{"compound": "Sc4CoNi2", "space_group": "I4/mmm", "method": "r2SCAN meta-GGA", "largest atomic magnetic moment [μB]": 1.35, "saturation magnetic polarisation J_s [T]": 0.16, "unsigned degree of spin polarisation at E_F [%]": 32, "energy of the lowest non-ferromagnetic order relative to the ferromagnetic state [meV per magnetic atom]": 17}
{"compound": "Sr₅Ga₆O₁₄", "space_group": "P2₁/c", "method": "HSE06 hybrid DFT", "theoretical band-gap energy [eV]": 4.76}